DFT results

Al$_5$C$_3$N(21-30) surface [No. 186], Al$_3$CN termination above Al$_4$C$_4$, from the bulk band edges / r2SCAN / valence band maximum below the vacuum level: 4.32 eV
MgCdSe$_2$ [No. 156], lithium at the cadmium position / r²SCAN+rVV10 with HSE06 band edges / E$_{ZPL}$ (electron capture, initial charge 0): 1.94 eV / relaxation energy E$_{rel}$ (electron capture, initial charge 0): 0.58 eV / mean phonon energy E$_{ph}$ for capture of an electron by the 0 charge state: 28 meV / Huang–Rhys factor (lower bound) for electron capture in the 0 charge state: 20.6 / classical nonradiative multiphonon (NMP) barrier for electron capture in charge state 0: 0.80 eV / PL peak position for radiative electron capture by the 0 charge state: 1.36 eV
Ca$_9$CdO$_{10}$ [No. 12], oxygen self-interstitial, at the allowed chemical potentials that minimize its formation energy / r²SCAN with HSE06 band edges / defect formation energy ΔH$_D$,q (q = +2, E$_F$ = E$_V$): 2.06 eV / defect formation energy ΔH$_D$,q (q = +1, E$_F$ = E$_V$): 1.74 eV / defect formation energy ΔH$_D$,q (q = 0, E$_F$ = E$_V$): 2.42 eV / defect formation energy ΔH$_D$,q (q = -1, E$_F$ = E$_V$): 5.96 eV / defect formation energy ΔH$_D$,q (q = -2, E$_F$ = E$_V$): 9.07 eV
wurtzite GaN, oxygen at the nitrogen position adjacent to germanium at the gallium position / HSE06 / E$_b$ for p-type limit, E$_F$ = E$_v$ (isolated defects minus complex): -0.85 eV / E$_b$ for E$_F$ = E$_v$ + E$_g$/2 (isolated defects minus complex): -0.85 eV / E$_b$ for n-type limit, E$_F$ = E$_c$ (isolated defects minus complex): 0.32 eV / E$_b$ for neutral defects (isolated defects minus complex): 0.32 eV
AgCd$_2$AlS$_4$(110) surface [No. 121], S termination above 2 Cd, from the bulk band edges / r2SCAN / E$_{vac}$ − E$_{CBM}$: 4.42 eV
tetrabasic lead sulfate (Pb$_5$O$_4$(SO$_4$)), oxygen vacancy, Wyck. 4e, frac. coords [0.14, 0.67, 0.21] / r²SCAN with HSE06 band edges (remark: further charges may be stable) / ZPL energy for hole capture by the 0 charge state: 2.10 eV / reorganization energy for hole capture by the q = 0 defect: 0.67 eV / mean phonon energy of the q → q + 1 hole-capture transition with q = 0: 36 meV / classical activation energy for non-radiative capture of a hole by the defect with charge 0: 0.76 eV / vertical emission energy for radiative hole capture by the 0 state: 1.43 eV / PL FWHM (300 K, hole capture, initial charge 0): 0.47 eV
Ba₀.₈₉₂Ca₀.₁₀₈O [No. 225], random solid solution / r2SCAN / average barium–oxygen nearest-neighbour (NN) separation: 2.76 angstrom / average calcium–oxygen nearest-neighbour (NN) separation: 2.57 angstrom
Cs$_2$Te$_2$ [No. 55], fluorine at the tellurium position / HSE06 / (+/0) thermodynamic transition level above the valence band edge: 0.50 eV / (+/0) thermodynamic transition level below the conduction band edge: 1.33 eV / (0/−) thermodynamic transition level above the valence band edge: 0.55 eV / (0/−) thermodynamic transition level below the conduction band edge: 1.28 eV